With HSE, we obtain for a neutral Zn-on-Cu antisite in Cu2ZnSnSe2Te2 [Fmm2] (32-atom cell, from the pure elements) (remark: doubtful: it includes the strain energy of another functional's geometry) a defect formation enthalpy ΔH_f of 0.03 eV.
Calculations on Pb at the Ag position in RbKAg2Te2 [P-3m1] (1 out of 8) with LDA (remark: doubtful: the moment doesn't fit the electron count, so bands are partly filled on this k-mesh) yield a calculated largest E_g near the Fermi energy of 0.338 eV and a calculated gap between the highest occupied and lowest unoccupied levels of 0.000 eV.
With GGA-PBEsol, we obtain for a (001) film of NiFe2Se4 (about 10 Å thick, with Te for the outermost Se) a total magnetic moment per atom of 0.52 μ_B/atom.
With r2SCAN+SOC, we obtain for Sc3RuGa2Zn3 [P-62m] an E_f of -0.48 eV/atom.
Calculations on Hf at the Al position in D03 Cu3Al (1 out of 8) with PET-OMat-S (machine-learned potential) yield a substitutional energy of 0.93 eV.
Calculations on SrYSb [I4/mmm] with LDA yield a calculated band-gap energy of 0.00 eV.
With BEEF-vdW, we obtain for a neutral Ti-on-Hf antisite (next to 3 S and 3 Se) in Hf2Ti2SSe7 [P3m1] (36-atom cell, μ_i = μ_i(pure element)) a defect formation enthalpy ΔH_f of 0.84 eV.
With HSE, we obtain for SiSe [C2/m] a calculated band-gap energy of 0.56 eV.
Calculations on BiSeI [P2_1/m] with PBEsol+D3(BJ) yield a hole effective mass (harmonic mean over directions) of 1.626 m₀.
Calculations on I at the Se position in Y8SiSe3S4 [R-3m] (1 out of 6) with r2SCAN+SOC yield an average DOS within approximately ±0.4 eV of the Fermi level of 0.360 states/eV per atom.
With HSE, we obtain for Rh3In4 [R-3m] an average DOS within approximately ±0.4 eV of the Fermi level of 0.390 states/eV per atom.
With r²SCAN, we obtain for P at the S position in Mg4STe3 [Pmm2] (1 out of 4) a M_tot per cell of 1 μ_B and a largest atomic spin magnetic moment of 0.482 μ_B.
Calculations on La6SbBi5 [C2/m] with r²SCAN yield a cell length a of 8.138 Å, a cell length b of 14.10 Å and a c-axis lattice parameter of 8.136 Å.
With mBEEF, we obtain for In3Ga2PSb4 [R3m] an average DOS within approximately ±0.2 eV of the Fermi level of 0.071 states/eV per atom.
Calculations on the (010) surface of In2SnTeO8 [Cmmm] (10.5 Å thick) with r²SCAN yield an EA of 6.00 eV.
With r²SCAN, we obtain for a (100) thin film of FePd2Cu (~8 Å thick ({110} of the parent tetragonal lattice), outermost Cu replaced by Ag) an electron work function of 4.58 eV.